Task: estimate the DFT (PBEsol) result for MoAu6Zn (space group P4/mmm).
Answer: energy of formation 0.17 eV/atom

Q: What does optB88-vdW give for AgSc2AsSe2 (space group I-4m2)?
A: The energy of formation is -1.01 eV/atom.

Q: What does PET-MAD-S 1.6 (machine-learned potential) give for AgHg2InTe3Se (space group Cm)?
A: The energy of formation is -0.31 eV/atom.

Q: What does hybrid DFT (HSE06) give for BaZn3In (space group I4mm)?
A: The energy of formation is -0.24 eV/atom.